Calculated properties

r²SCAN + Landauer transport predicts that the hcp Os (314̄1) twin boundary (remark: this method missed its lab check) has an area-specific resistance of 1.58 fΩ m², an average electron reflection coefficient of 65.3 % and a Landauer conductance per unit area of 0.4123 ×10¹⁵ S/m².
r²SCAN+rVV10 gives the P42/nmc tetragonal modification of ZrO₂ (coherent with the (011) plane of the polar phase at -3% biaxial strain, in its own most stable orientation) a mean Born effective charge on Zr atoms of 5.40 e and a mean Born effective charge on O atoms of -2.70 e.
r²SCAN predicts that a Ga atom (bonded to 4 O; 3.46 Å from the defect) at interstitial H (charge +1; as a hydroxyl; nearest metals Ga at 2.4 Å, Ga at 2.5 Å, Ga at 2.5 Å, Ga at 2.7 Å and In at 3.2 Å) in amorphous 1:3:2 indium-gallium-zinc oxide (remark: such values missed their lab check; a learned potential made the glass) has a C_Q (e²qQ/h) of ⁷¹Ga of 15.1 MHz and an asymmetry parameter η of the electric field gradient tensor of 0.14.
PW6B95-D3(BJ)//ωB97X-D3(BJ) gives the homogeneous gas reaction RhCl(CO)₂ + SiCl₃ → Rh(CO)₂ + SiCl₄ (abstraction route) (remark: the same calculation in ωB97M-V missed its lab check on transition metals' reaction enthalpies) a reaction enthalpy ΔH_r (298 K) of -98.3 kJ/mol.
r²SCAN gives a self-supporting film (orientation (100), thickness 1.02 nm) of cubic intermetallic Al₃Sc (space group Pm3̄m, #221) (thickness 5 atomic layers, two Al-terminated surfaces, plus an ordered top-side F adlayer, areal density 6 at./nm²) (remark: this method missed its lab check on elements' work functions) a mean work function φ (upper and lower surfaces) of 4.21 eV.
scalar-relativistic MP2 gives an isolated neutral B–Cd atom pair (unrestricted formalism, lowest electronic state obtained) (remark: unlike r2SCAN's) a net number of unpaired electrons at 0.5 Å of 1, a net number of unpaired electrons at 0.9 Å of 1, a net number of unpaired electrons at 1.5 Å of 1 and a net number of unpaired electrons at 1.6 Å of 1.
ωB97M-V//ωB97X-D3(BJ) gives the gas-phase dissociative ionization e⁻ + MoCpMe(CO)3 → MoCpMe(CO)2 + CO⁺ + 2 e⁻ (remark: not checked against measurements) a thermochemical threshold at 0 K of 15.68 eV.
r²SCAN gives N at a vacancy trap site in cubic Cu (space group Fm3̄m, #225) (N coordinated by 5 Cu, vacancy formation energy included, N from NH₃ releasing H₂) (remark: not checked against measurements) a heat of solution without zero-point correction of 3.75 eV and a solution energy E_sol including zero-point energy of 3.32 eV.
rev-vdW-DF2 gives a single Hf adatom on one-layer MoS₂ (remark: the same calculation in r2SCAN+rVV10 missed its lab check on metal adatoms; the adatom is metastable, as it's lower once it enters or rearranges the surface) a ΔE_ads from the free atom (negative = exothermic) of -2.901 eV.
r²SCAN-D4//ωB97X-D3(BJ) predicts that the gas-phase dissociative ionization e⁻ + BCl(OiPr) → B(OiPr)⁺ + Cl + 2 e⁻ (remark: not checked against measurements) has a thermochemical threshold at 0 K of 11.78 eV.
rev-vdW-DF2 gives RhCl(CO)₂ on Rh(111) (remark: this method missed its lab check) an E_ads (negative if bound) of -3.58 eV and a formation energy E_f with respect to solid rhodium and gaseous CH₄, H₂O, HCl and H₂ of 1.46 eV.
PW6B95-D3(BJ)//ωB97X-D3(BJ) predicts that the reactant complex of the gas-phase ligand exchange Ir(acac)(CO)2 + Al(C2H5)3 → Ir(C2H5)(CO)2 + Al(C2H5)2(acac) (singlet; acac: acetylacetonate) (remark: not checked against measurements) has a ΔH(298 K) relative to separated reactants of -57.6 kJ/mol.
LAK on r²SCAN geometries predicts that an O atom (bonded to 3 In at 2.09 to 2.11 Å) in amorphous InGaZnO4 (cooled at 3 K/ps) (defect-free, quenched sample 8) (remark: such values missed their lab check; a learned potential made the glass) has a ¹⁷O quadrupolar coupling constant C_Q of 2.72 MHz.
transition-state theory on rev-vdW-DF2//r²SCAN+rVV10 gives the reaction O-[C3H9Si]* + Ru(EtCp)2 → O-Ru(EtCp)* + [C3H9Si]EtCp (Ru(EtCp)2 = bis(ethylcyclopentadienyl)ruthenium) at a full inhibitor layer of (dimethylamino)trimethylsilane (bound by SiMe3(NMe2) + H* → SiC3H9* + C2H7N; 2.7 per nm²) on amorphous WO₃, OH coverage 4.1 nm⁻² (native WOx model) (in-plane cell area 1.46 nm², pressure of the gas 10 Pa) (remark: not checked against measurements; from a constrained structure, not a true saddle; one patch of a glass that a learned potential made; the final products' energy is unknown; with estimated vibrations) a common logarithm of the net per-site reaction rate in s⁻¹ at 150 °C, competition from other reactions ignored of -54.7, a common logarithm of the net per-site reaction rate in s⁻¹ at 250 °C, competition from other reactions ignored of -44.5 and a common logarithm of the net per-site reaction rate in s⁻¹ at 350 °C, competition from other reactions ignored of -37.5.
r²SCAN+rVV10 gives polar orthorhombic ZrO₂ with Si substituting for 6.25% of the cations ((111) film, biaxial strain ε = -2%, one Zr₃₀Si₂O₆₄ quasirandom cell, lowest-lying unconstrained +P to −P path found, 32 f.u.) (remark: the polar phase is strongly distorted) a V‡ per cation site of 32.96 Å^3 and a calculated energy gap (at the transition state) of 4.21 eV.
GGA-PBEsol predicts that yttrium-doped HfO₂, antipolar orthorhombic phase (Pbca), 6.25% of cation sites doped, 1.56% of oxygen sites vacant as compensation (cell and ions relaxed to zero stress, single Hf₃₀Y₂O₆₃ SQS cell) has a shortest cell edge in the pseudocubic setting of 5.023 Å, a second-longest pseudocubic lattice parameter of 5.066 Å and a max(a_pc, b_pc, c_pc) of 5.231 Å.
r²SCAN gives the (203)[010] symmetric tilt GB in C11b-structure MoSi₂ a nearest-neighbor Mo-Mo distance (shortest) of 3.10 Å, a shortest Mo–Si interatomic distance of 2.42 Å and a nearest-neighbor Si-Si distance (shortest) of 2.23 Å.
GGA-PBEsol predicts that P21/c ZrO₂ co-doped with 3.12% La and 3.12% Gd on the cation sublattice, charge-compensated by vacancies on 1.56% of O sites (cell and ions relaxed to zero stress, single Zr₃₀LaGdO₆₃ SQS cell) (remark: not checked against measurements) has an average high-frequency dielectric constant ε_∞ of 5.25.
scalar-relativistic ωB97M-V gives an isolated neutral Si–Ba atom pair (CM-frame energies, classical scattering off the repulsive wall of the lowest electronic state found) (remark: not checked against measurements) a σ_MT(E = 100 eV) of 4.66 Å², a σ_MT(E = 300 eV) of 2.65 Å², a σ_MT(E = 1000 eV) of 1.29 Å² and a σ_MT(E = 3000 eV) of 0.610 Å².
r²SCAN + spin-orbit coupling gives padmaite (PdBiSe) (r2SCAN-optimized geometry) a ρλ at constant λ of 27.2 ×10⁻¹⁶ Ω m².
r²SCAN+rVV10//rev-vdW-DF2 predicts that the elementary step Mo(CH₂CHCH₂)₄* + O* → Mo(CH₂CHCH₂)₃* + CH₂CH(CH₂)O* on Mo(110) (remark: the same calculation in rev-vdW-DF2 missed its lab check; only an estimate, as no saddle converged) has a reaction barrier referenced to the separately adsorbed reactants of 2.23 eV.
GGA-PBEsol predicts that a 3-atom Ag nanocluster on the (0001) face of 4H-SiC, with one hydrogen atom bound to each outermost silicon atom (best structure from the search, no reaction with the substrate) (remark: the same calculation in r2SCAN+rVV10 missed its lab check) has an energy released per atom when isolated adatoms aggregate into the cluster (positive if exothermic) of 0.94 eV, an E_(N−1) + E_1 − E_N (adsorbed clusters and isolated adatom) of 1.07 eV, an E_f/atom, referenced to the bulk metal of 1.74 eV and an average binding energy per atom of the supported cluster, free-atom reference (positive = bound) of 1.34 eV.
optB88-vdW on rev-vdW-DF2 geometries predicts that an ordered monolayer of the thiol C11H25NS (R-SH → RS* + ½ H2, R = 11-aminoundecyl) on clean Au(111) (remark: this kind of calculation missed its lab check; without the metal adatoms that real thiolates bind; without the herringbone reconstruction) has a grafting density σ with minimum energy per molecule (σ = 3.92, 4.58 or 5.49) of 4.58 molecules/nm².
rev-vdW-DF2 gives loss of one F atom from adsorbed Al(CH₃)₂ClF to the surface, forming Al(CH₃)₂Cl* and F*, on Al-terminated RuAl(100) (remark: this method puts whole depositions too far uphill) an energy of reaction with all species adsorbed separately of 0.22 eV.